Computed values

1. orthorhombic Y4RhTe3 (#65): DFT (r2SCAN) density of states within about 0.2 eV of the Fermi level 0.669 states/eV per atom
2. tetragonal MnNiS2 (#115): r2SCAN+rVV10 density of states within about 0.2 eV of the Fermi level 0.480 states/eV per atom, mean Fermi velocity 3.379 10⁵ m/s
3. MnP-type iridium monosilicide (#62), uniaxial [010] strain of +4.5%: DFT-PBEsol density of states within about 0.2 eV of the Fermi level 0.509 states/eV per atom, energy relative to the unstrained cell 7.086 meV/atom, uniaxial stress, positive in tension 2.647 GPa
4. rhombohedral Ga3AsTe3 (#160), at 3 GPa: DFT (r2SCAN) density of states within about 0.2 eV of the Fermi level 0.160 states/eV per atom
5. orthorhombic TaV2C2 (#71), lattice parameters set to ZrV2C2 values: DFT (r2SCAN) density of states within about 0.2 eV of the Fermi level 0.457 states/eV per atom
6. Cr3B4 (Immm), -1.6% uniaxial strain along [001]: DFT (r2SCAN) density of states within about 0.2 eV of the Fermi level 0.622 states/eV per atom, energy relative to the unstrained cell 3.882 meV/atom, uniaxial stress, positive in tension -9.619 GPa
7. tetragonal MoRh (#123), -1.6% equibiaxial strain in (001): DFT (r2SCAN) density of states within about 0.2 eV of the Fermi level 0.508 states/eV per atom, mean Fermi velocity 7.608 10⁵ m/s, energy relative to the unstrained cell 11.98 meV/atom, mean in-plane stress, positive in tension -8.363 GPa
8. cubic WCu7 (#225): DFT-PBEsol density of states within about 0.2 eV of the Fermi level 1.015 states/eV per atom